DFT results

| compound | symmetry | case | functional | result |
|---|---|---|---|---|
| TiMo8 | I4/mmm | - | HISS | density of states within about 0.4 eV of the Fermi energy 0.363 states/eV per atom |
| LaPt2ZnSi | P4/nmm | Al substituting for Zn, 12.5% Al | SG4 | density of states within about 0.4 eV of the Fermi energy 0.697 states/eV per atom |
| TiSiO4 | F-43m | neutral Si vacancy, 24-atom cell | LDA | calculated largest gap near EF 3.469 eV; calculated energy separation between the highest filled and lowest empty states 0.000 eV |
| ilmenite ZnSnO3 | - | Re_Zn defect, substituted fraction x = 1/8 | r2SCAN+D3(BJ)-ATM | substitution energy E_sub 3.66 eV |
| MnGa3 | P42/mnm | - | MACE-MPA-0 (machine-learned potential) | B0 85 GPa |
| ordered SrAs1.5P1.5 | Cm | - | MACE-MPA-0 (machine-learned potential) | Voigt–Reuss–Hill shear modulus 24.75 GPa; E_Hill 63.41 GPa; maximum phonon frequency at Γ (simulation cell) 280.2 cm^-1; mixing energy relative to SrP3 and SrAs3 in the C2/m structure 31.04 meV atom⁻¹; Poisson's ratio (Hill) 0.281; polycrystalline longitudinal sound velocity 4.356 km s⁻¹ |
| La2Ni3Si2 | - | (001)-oriented film, roughly 12 angstroms thick, using the ordered phase's crystallographic axes, outermost nickel atoms replaced by palladium | optB88-vdW | density of states within about 0.2 eV of the Fermi energy 0.648 states/eV per atom |
| Fr4AuBr3 | Cmmm | neutral Br_Au defect, simulation box of 32 atoms | HSE06 | average outward relaxation of the first-neighbor shell around the defect -0.014 Å; maximum host-atom displacement 0.016 Å |
| Ta2WMn(110) surface | P4/mmm | 8.8 Å thick | GGA-PBEsol | work function Φ 4.77 eV |
| Fe5Co3PdNi(110) surface | P4mm | 3.8 Å thick | HISS | density of states within about 0.2 eV of the Fermi energy 0.183 states/eV per atom; spin polarization around the Fermi energy 36.06 %; highest spin moment of any atom 3.391 μB |
| Sc2SbTe | P63/mmc | (11-20) surface, 6.1 Å film | GGA-PBEsol | density of states within about 0.2 eV of the Fermi energy 0.685 states/eV per atom |
| K2PbHfSe4 | P2/m | neutral Hf vacancy, 32-atom cell | LDA | calculated largest gap near EF 1.430 eV; calculated energy separation between the highest filled and lowest empty states 0.017 eV |